crystal & symmetry & case & method & remark & result & experiment \\
\hline
ScOBiS2 & P4/nmm & - & PBE+D3(BJ) & without LO-TO splitting & highest optical phonon frequency at Γ 527 cm^-1 & - \\
AlLuTa2O8 & P2 & - & MACE-MPA-0 (machine-learned potential) & without LO-TO splitting & highest optical phonon frequency at Γ 799 cm^-1 & - \\
PbAl2ZrO6 & R32 & - & DFT-r2SCAN & - & cell volume per atom 10.5 Å^3/atom & - \\
In2Te5 & I4/m & - & DFT-PBEsol & - & electron band mass 0.30 mₑ & - \\
SnSi5 & P21/m & +1% biaxial strain in the (001) plane & GFN1-xTB (tight binding) & - & strain energy 2.149 meV atom⁻¹; average in-plane normal stress (+ tensile, − compressive) 1.462 GPa & - \\
Hf2TiVO8 & Cm & - & MACE-MPA-0+D3(BJ) (machine-learned potential) & - & lowest optical phonon frequency at Γ (imaginary shown as negative) 73.66 cm^-1 & - \\
Sb & Pm-3m & - & PET-OMat-S (machine-learned potential) & - & vL (polycrystal) 3.349 km s⁻¹; speed of sound (shear waves, polycrystal) 2.039 km s⁻¹; Debye temperature from elastic wave velocities 216.8 K & Sb (R-3m): longitudinal speed of sound = 3.14 km/s (298 K), transverse speed of sound = 1800 m/s, or 1.8 km/s (295 K), Debye temperature = 200 K (calorimetric, heat capacity Debye fit) \\
NbReS2Se2 & P-6m2 & at 6 GPa & DFT-PBE & doubtful & Fermi-level density of states 0.559 states/eV per atom & - \\
ordered NaCl0.5Br0.5 & R-3m & - & PBEsol+D3(BJ) & - & calculated direct gap Eg,dir 4.348 eV & - \\
MoOS & P4/nmm & - & LDA+U & - & calculated bandgap 0.00 eV & - \\
KAgBr2 & P-3m1 & at 2 GPa & DFT-r2SCAN & - & lattice parameter a 4.194 angstrom; lattice parameter c 7.235 angstrom; ρ 4.622 g/cm³; mean nearest-neighbor separation 2.954 angstrom; minimum distance from K to its nearest neighbors 3.178 angstrom; maximum first-shell bond length around potassium 3.617 angstrom & - \\
LiInCo2O4 & C2/m & - & DFT-PBEsol & - & mean density of states in a window of roughly ±0.2 eV centred on EF 0.336 states/eV per atom; spin polarization P close to the Fermi level -99.77 %; maximum site-projected spin moment 2.512 Bohr magnetons & - \\
Ta4OsFe2Ir & R-3m & -3.6% uniaxial strain along [0001] & PET-OMat-S (machine-learned potential) & - & strain energy 15.92 meV atom⁻¹; tension-positive uniaxial stress -9.545 GPa & - \\
PtSeTe & P3m1 & - & DFT (LDA) & - & mean density of states in a window of roughly ±0.2 eV centred on EF 0.333 states/eV per atom; average Fermi velocity 5.548 10⁵ m/s & - \\
TiFe3B4 & Pm & - & MACE-MPA-0 (machine-learned potential) & - & cell volume per atom 8.4 Å^3/atom & - \\
PdRu3Si4 & Amm2 & - & MACE-MPA-0 (machine-learned potential) & - & ΔEf -0.47 eV/atom & - \\